First-principles data

| Formula | Symmetry | System | Theory | Remark | Photon energy at which the absorption coefficient reaches 1 μm⁻¹ [eV] |
|---|---|---|---|---|---|
| ZrTaN3 | Pnma | gap: HSE06, wavelength: 589, thickness: 500 | r2SCAN with independent particles and HSE06's gap, where absorption reaches 1 per μm | - | 2.34 |
| Br1 Cs1 F4 Tl4 | Cmmm, orthorhombic | gap: HSE06, wavelength: 589, thickness: 500 | r2SCAN+rVV10 with independent particles and HSE06's gap, where absorption reaches 1 per μm | by direct transitions alone, 0.05 eV above the indirect gap | 3.67 |
| Au4 Br1 Cl3 | Pmm2, orthorhombic | gap: HSE06, wavelength: 589, thickness: 500 | r2SCAN+D4 with independent particles and HSE06's gap, where absorption reaches 1 per μm | by direct transitions alone, 0.45 eV above the indirect gap | 3.14 |
| antifluorite Ca₂Si | - | gap: HSE06, wavelength: 589, thickness: 500 | r2SCAN with independent particles and HSE06's gap, where absorption reaches 1 per μm | by direct transitions alone, 0.04 eV above the indirect gap | 1.06 |
| Na2Sr(OH)2S·6H2O | P4mm | gap: HSE06, wavelength: 589, thickness: 500 | r2SCAN+rVV10 with independent particles and HSE06's gap, where absorption reaches 1 per μm | - | 4.25 |
| LiAlS2 | I-42d | gap: HSE06, wavelength: 589, thickness: 500 | r2SCAN+rVV10 with independent particles and HSE06's gap, where absorption reaches 1 per μm | - | 5.28 |
| (C4H6O2)(Br2) | P-1 | gap: HSE06, wavelength: 589, thickness: 500 | r2SCAN+D4 with independent particles and HSE06's gap, where absorption reaches 1 per μm | by direct transitions alone, 0.05 eV above the indirect gap | 3.38 |
| spinel CdIn₂Se₄ | - | gap: G0W0, wavelength: 589, thickness: 500 | r2SCAN+rVV10 with independent particles and G0W0's gap, where absorption reaches 1 per μm | by direct transitions alone, 0.36 eV above the indirect gap | 1.61 |